Simulation summary

DD-RSH-CAM predicts that InGa2N3 [I-4m2] (+3% uniaxial strain along [001]) (remark: doubtful: the k-mesh, or the interpolation on it, may be too coarse) has a calculated lowest direct band-gap energy E$_{dir}$ of 1.641 eV.
PBE0 predicts that GaBNAs [No. 187] (P = 1.5 GPa) has a calculated lowest direct band-gap energy E$_{dir}$ of 1.172 eV.
PBEsol gives SrCuPtGe2 [I-4m2] a formation energy from the elements of -0.58 eV per atom.
r²SCAN gives BaMgTiSe$_4$ [No. 125] a directionally averaged hole effective mass (harmonic mean) of 1.145 m₀.
GFN1-xTB (tight binding) gives Ga$_5$P$_4$Sb [No. 82] a lowest zone-center optical phonon frequency (negative if imaginary) of 74.01 1/cm.
LDA gives PtZn$_2$Cu [No. 65] a formation energy from the elements of -0.33 eV per atom.
PET-MAD-S 1.6 (machine-learned potential) gives Ba$_2$SrSc [No. 99] (remark: without LO-TO splitting) a highest optical phonon frequency at Γ of 143 1/cm.
HISS+SOC predicts that Zr$_2$Co [No. 140] has a calculated band-gap energy of 0.00 eV. Experimentally, Zr2Co (I4/mcm) has a band gap of 0 eV (a metal, no gap).
r²SCAN predicts that Al3P2As [C222] has an electron effective mass m* of 0.31 m₀.
LDA gives CoGaGe [No. 216] an electronic density of states near the Fermi level (within about 0.2 eV) of 0.632 states/eV per atom and an average Fermi velocity of 5.980 10⁵ m/s.
PBEsol gives Ag$_5$In [No. 12] a mean atomic volume of 17.4 Å³ per atom.
B1WC gives RbCeS$_2$ [No. 166] a magnetization M of 0.25 μB per atom.